Simulation summary

formula & symmetry & theory & result \\
\hline
monoclinic BiAgO$_{3}$ & C2/m & r2SCAN & average partial charge on silver by Bader partitioning 0.73 e; average partial charge on bismuth by Bader partitioning 2.51 e; average partial charge on oxygen by Bader partitioning -1.08 e \\
cubic ZnAgF$_{3}$ & Pm$\bar{3}$m & r2SCAN & average partial charge on silver by Bader partitioning 0.82 e; average partial charge on zinc by Bader partitioning 1.52 e; average partial charge on fluorine by Bader partitioning -0.78 e \\
tetragonal ThSbTe & P4/nmm & r2SCAN+rVV10 & average partial charge on thorium by Bader partitioning 1.83 e; average partial charge on antimony by Bader partitioning -0.69 e; average partial charge on tellurium by Bader partitioning -1.14 e \\
tetragonal Ni$_{5}$GeSb & P4/mmm & r2SCAN & average partial charge on nickel by Bader partitioning -0.07 e; average partial charge on germanium by Bader partitioning 0.07 e; average partial charge on antimony by Bader partitioning 0.28 e \\
orthorhombic Al$_{4}$IrRhSc$_{2}$ & Amm2 & r2SCAN & average partial charge on scandium by Bader partitioning 1.60 e; average partial charge on rhodium by Bader partitioning -3.70 e; average partial charge on iridium by Bader partitioning -4.30 e; average partial charge on aluminum by Bader partitioning 1.20 e \\
ErCo6Ge6 & P6/mmm, #191 & r2SCAN & average partial charge on erbium by Bader partitioning 1.56 e; average partial charge on cobalt by Bader partitioning -0.15 e; average partial charge on germanium by Bader partitioning -0.11 e \\
tetragonal InTi$_{2}$HfN & P4/mmm & r2SCAN & average partial charge on hafnium by Bader partitioning 1.28 e; average partial charge on titanium by Bader partitioning 1.13 e; average partial charge on indium by Bader partitioning -1.47 e; average partial charge on nitrogen by Bader partitioning -2.06 e \\
orthorhombic K$_{8}$As$_{2}$Te & Immm & r2SCAN+rVV10 & average partial charge on potassium by Bader partitioning 0.71 e; average partial charge on arsenic by Bader partitioning -2.07 e; average partial charge on tellurium by Bader partitioning -1.57 e \\
monoclinic CuBiSr$_{2}$O$_{6}$ & C2/m & r2SCAN & average partial charge on strontium by Bader partitioning 1.63 e; average partial charge on bismuth by Bader partitioning 2.54 e; average partial charge on copper by Bader partitioning 1.27 e; average partial charge on oxygen by Bader partitioning -1.18 e \\
tetragonal Pt$_{12}$NiCr$_{3}$ & P4/mmm & r2SCAN & average partial charge on chromium by Bader partitioning 1.19 e; average partial charge on nickel by Bader partitioning 0.53 e; average partial charge on platinum by Bader partitioning -0.34 e \\
orthorhombic CuIrMg$_{3}$ & Cmcm & r2SCAN & average partial charge on magnesium by Bader partitioning 1.49 e; average partial charge on iridium by Bader partitioning -3.30 e; average partial charge on copper by Bader partitioning -1.17 e \\
V6CoAs & Pm-3 & r2SCAN & average partial charge on vanadium by Bader partitioning 0.49 e; average partial charge on cobalt by Bader partitioning -1.38 e; average partial charge on arsenic by Bader partitioning -1.53 e \\
La5InSn3 & P63/mcm & r2SCAN & average partial charge on lanthanum by Bader partitioning 1.18 e; average partial charge on indium by Bader partitioning -0.72 e; average partial charge on tin by Bader partitioning -1.73 e \\
Tl2CuRhF6 & Fm-3m & r2SCAN & average partial charge on thallium by Bader partitioning 0.90 e; average partial charge on copper by Bader partitioning 1.09 e; average partial charge on rhodium by Bader partitioning 1.48 e; average partial charge on fluorine by Bader partitioning -0.73 e \\
tetragonal CrCaSi$_{4}$O$_{10}$ & P4/ncc & r2SCAN+U & average partial charge on calcium by Bader partitioning 1.66 e; average partial charge on chromium by Bader partitioning 1.48 e; average partial charge on silicon by Bader partitioning 3.35 e; average partial charge on oxygen by Bader partitioning -1.65 e \\
tetragonal CuSc$_{2}$Sb$_{4}$ & P$\bar{4}$m2 & r2SCAN & average partial charge on scandium by Bader partitioning 1.55 e; average partial charge on copper by Bader partitioning -0.41 e; average partial charge on antimony by Bader partitioning -0.67 e \\